Simulation summary

K2MnGeTe4 (space group I-42m, No. 121) by r2SCAN+rVV10 → highest spin moment in any atom-centred sphere 4.41 μB
MgNiIr4Ga2 (space group P4/mmm) by r2SCAN meta-GGA → spectral reflectance R(λ) at 450 nm 54 %, spectral reflectance R(λ) at 550 nm 54 %, spectral reflectance R(λ) at 633 nm 53 %, spectral reflectance R(λ) at 650 nm 54 %
Sc2Co5GeB2 (space group P4/mbm) by r2SCAN meta-GGA → mean atomic volume 11.0 A^3/atom
Mg3HfIn4 (space group I4/mmm, No. 139) by r2SCAN meta-GGA → density of states at the Fermi level with spin-orbit coupling 0.40 per eV per atom
MgTiNiRh (space group F-43m, No. 216) by r2SCAN meta-GGA (remark: elastically unstable) → C11 151 GPa, C12 155 GPa, C44 75.5 GPa
CsZnGaF6 (space group Imma) by r2SCAN meta-GGA → electric field gradient V_zz at Cs -0.67 ×10²¹ V/m², EFG asymmetry parameter η at the Cs site 0.08, magnitude of C_Q(Cs) 0.056 MHz, highest Cs NQR frequency 0.012 MHz, electric field gradient V_zz at Zn -3.92 ×10²¹ V/m², EFG asymmetry parameter η at the Zn site 0.22
Co7Rh3 (space group C2/m, No. 12) by r2SCAN meta-GGA → Co-3d N(E_F) per eV per Co atom 0.71, Rh-4d N(E_F) per eV per Rh atom 0.62
Pt2CuSn (space group P4/mmm) by r2SCAN meta-GGA → per-atom electron population of the occupied Pt(5d) states 9.1, occupied Pt 5d band center relative to the Fermi level -3.78 eV, per-atom electron population of the occupied Cu(3d) states 9.8, occupied Cu 3d band center relative to the Fermi level -2.86 eV, per-atom electron population of the occupied Sn(5s) states 1.4, occupied Sn 5s band center relative to the Fermi level -8.64 eV
HgAl2Po4 (space group I-4) by r2SCAN+rVV10 → energy separation ΔE to the next valence band 0.00 eV
Au (space group R-3m) by r2SCAN meta-GGA → mean Au Bader volume 17.5 Å3
La3Mg2Pd2Si4 (space group Immm, No. 71) by r2SCAN meta-GGA → C11 127 GPa, C12 57.0 GPa, C13 46.2 GPa, C22 152 GPa, C23 62.7 GPa, C33 156 GPa
Co(BC4N4)2·2H2O (space group C2, No. 5) by r2SCAN+rVV10 → separation of the two highest valence bands in the VBM spin channel 0.00 eV, absolute VBM↑–VBM↓ separation 0.83 eV
Ni7Sb3 (space group C2/m, No. 12) by r2SCAN meta-GGA → density of states at the Fermi level 0.64 per eV per atom
cubic dicalcium stannide (space group Fm-3m, No. 225) by r2SCAN meta-GGA → enthalpy of formation -0.76 eV per atom
Mg5AlSn4 (space group P4/mmm, No. 123) by r2SCAN meta-GGA → Al-3p N(E_F) per eV per Al atom 0.43, Sn-5s N(E_F) per eV per Sn atom 0.077, Sn-5p N(E_F) per eV per Sn atom 0.43
Rb3KAs2O5 (space group Cm) by HSE06 hybrid DFT → calculated VBM–CBM gap 4.64 eV